{"compound": "EuCa2SnPb3", "space_group": "C2/c", "method": "MACE-MPA-0 (machine-learned potential)", "formation energy [eV per atom]": -0.43}